1. In$_{2}$GaAs$_{3}$ in P3m1, +4.5% biaxial strain parallel to (0001): DFT-PBEsol lattice constant a 4.394 Å, lattice constant c 10.07 Å, density 5.167 g/cm³, mean distance to the nearest neighbour 2.576 Å, shortest distance from In to its first shell of neighbours 2.635 Å, longest distance from In to its first shell of neighbours 2.671 Å
2. Tb$_{4}$Mn$_{5}$Co$_{3}$ in P6$_{3}$/mmc: DFT-PBE lattice constant a 5.273 Å, lattice constant c 16.17 Å
3. In2PAs in P-4m2, +2.25% uniaxial strain along [001]: DFT-PBEsol lattice constant a 4.203 Å, lattice constant c 6.108 Å, density 5.163 g/cm³, mean distance to the nearest neighbour 2.583 Å, shortest distance from In to its first shell of neighbours 2.568 Å, longest distance from In to its first shell of neighbours 2.628 Å
4. Ge2VSbTe5 in P3m1, -1.6% biaxial strain in the (0001) plane: rev-vdW-DF2 lattice constant a 4.093 Å, lattice constant c 16.92 Å, density 6.466 g/cm³, mean distance to the nearest neighbour 2.858 Å, shortest distance from Te to its first shell of neighbours 2.751 Å, longest distance from Te to its first shell of neighbours 3.079 Å
5. byströmite (MgSb$_{2}$O$_{6}$), +3% biaxial strain parallel to (001): DFT-PBE lattice constant a 4.869 Å, lattice constant c 9.238 Å, density 5.517 g/cm³, mean distance to the nearest neighbour 2.019 Å, shortest distance from Sb to its first shell of neighbours 2.006 Å, longest distance from Sb to its first shell of neighbours 2.080 Å; vs experiment: unstrained MgSb2O6 (bystromite, P42/mnm): density = 5.7 g/cm³; unstrained MgSb2O6 (trirutile, P42/mnm): a = 4.63, c = 9.21 Å
6. InCuOTe in Pmm2, at 0.5 GPa: DFT-PBEsol lattice constant a 3.814 Å, lattice constant b 4.000 Å, lattice constant c 5.307 Å, density 6.604 g/cm³, mean distance to the nearest neighbour 2.231 Å, shortest distance from Te to its first shell of neighbours 2.525 Å
7. Co$_{4}$Ni$_{3}$Cu in Pmmm, external pressure of 6 GPa: DFT (LDA) lattice constant a 3.375 Å, lattice constant b 3.484 Å, lattice constant c 6.753 Å, density 9.943 g/cm³, mean distance to the nearest neighbour 2.379 Å, shortest distance from Cu to its first shell of neighbours 2.407 Å
8. Ge3Si2 in R3m: DFT-PBEsol lattice constant a 3.938 Å, lattice constant c 48.18 Å, density 4.221 g/cm³, mean distance to the nearest neighbour 2.393 Å